Relaxed structures from a DFT study of a free-standing 0.62 nm thick (110) film of OsSi (Pm-3m); 3 atomic layers

They can include metastable forms, forms that only their symmetry keeps from distorting, and reference structures, such as a clean host or a free molecule. Many lattices were held, and may come from another functional.

A film (3 Os and 3 Si atoms), relaxed in PBEsol:
6
Lattice="2.9396 0 0 0 4.1573 0 0 0 19.2" pbc="T T F"
Si 1.46 0.004 7.431
Os 2.909 2.083 7.589
Os 0.113 0.003 9.565
Si 1.477 2.081 9.563
Os 2.905 2.082 11.538
Si 1.456 0.003 11.698

A film (3 Os and 3 Si atoms), relaxed in PBEsol:
6
Lattice="2.9396 0 0 0 4.1573 0 0 0 19.2" pbc="T T F"
Si 1.47 0 7.468
Os 0 2.079 7.629
Os 0 0 9.6
Si 1.47 2.079 9.6
Os 0 2.079 11.571
Si 1.47 0 11.732

A film (3 Os and 3 Si atoms), relaxed in r2SCAN:
6
Lattice="2.9396 0 0 0 4.1573 0 0 0 19.2" pbc="T T F"
Si 1.459 0.003 7.446
Os 2.907 2.082 7.583
Os 0.112 0.003 9.564
Si 1.48 2.082 9.564
Os 2.906 2.082 11.545
Si 1.457 0.003 11.683
